Calculated properties

[harmonic transition-state theory on RPBE//rev-vdW-DF2] splitting of surface-bound AlH(N(CH3)2) into surface-bound AlH and N(CH3)2 fragments on the (110) face of molybdenum (remark: a bond is so stretched that an adsorbate may be little more than its pieces; the barrier may be far too high, as the path may not begin at the reactant's lowest pose): 200 °C forward rate constant, log10(k/s⁻¹) = 7.1, 300 °C forward rate constant, log10(k/s⁻¹) = 8.2, 400 °C forward rate constant, log10(k/s⁻¹) = 8.9
[harmonic transition-state theory on RPBE//rev-vdW-DF2] the reaction CH3C(CH2)CH3* → CH3C(CH2)CH2* + H* on Ru(10-15): 200 °C forward rate constant, log10(k/s⁻¹) = 12.0, 300 °C forward rate constant, log10(k/s⁻¹) = 12.1, 400 °C forward rate constant, log10(k/s⁻¹) = 12.2, log10 of the reverse reaction rate per site in s⁻¹ at unit coverages and 300 °C = 6.9, log10 of the reactive sticking probability at 300 °C = 0.0
[harmonic transition-state theory on r2SCAN+rVV10//rev-vdW-DF2] the reaction Rh(chd)* → Rh* + chd* on Rh(111), chd: 1,3-cyclohexadiene (remark: the same calculation in rev-vdW-DF2 missed its lab check on barriers; DFT didn't follow the whole path; the slab's lower magnetic state isn't used): 200 °C forward rate constant, log10(k/s⁻¹) = 5.3, 300 °C forward rate constant, log10(k/s⁻¹) = 6.5, 400 °C forward rate constant, log10(k/s⁻¹) = 7.4, log10 of the reverse reaction rate per site in s⁻¹ at unit coverages and 300 °C = 7.6
[harmonic transition-state theory on optB88-vdW//rev-vdW-DF2] SiClCH2CHCH2* → CH2CHCH2* + SiCl* over the Si-terminated (011) facet of RhSi (MnP-type structure, b < a < c) (remark: the same calculation in rev-vdW-DF2 missed its lab check on barriers): 200 °C forward rate constant, log10(k/s⁻¹) = 7.4, 300 °C forward rate constant, log10(k/s⁻¹) = 8.6, 400 °C forward rate constant, log10(k/s⁻¹) = 9.4, log10 of the reverse reaction rate per site in s⁻¹ at unit coverages and 300 °C = 9.0
[harmonic transition-state theory on rev-vdW-DF2] AlHCl2* → AlCl2* + H* on Al/Ir-terminated IrAl(110) (remark: this method missed its lab check on barriers; a bond is so stretched that an adsorbate may be little more than its pieces): 200 °C forward rate constant, log10(k/s⁻¹) = 11.8, 300 °C forward rate constant, log10(k/s⁻¹) = 12.0, 400 °C forward rate constant, log10(k/s⁻¹) = 12.2
[harmonic transition-state theory on r2SCAN+rVV10//rev-vdW-DF2] elementary step Ir(CH2CHCH2)(CH2CHCH)* + * → Ir(CH2CHCH2)* + CH2CHCH* on Ir(211) (remark: the same calculation in rev-vdW-DF2 missed its lab check on barriers): 200 °C forward rate constant, log10(k/s⁻¹) = 7.4, 300 °C forward rate constant, log10(k/s⁻¹) = 8.4, 400 °C forward rate constant, log10(k/s⁻¹) = 9.1, log10 of the reverse reaction rate per site in s⁻¹ at unit coverages and 300 °C = 5.1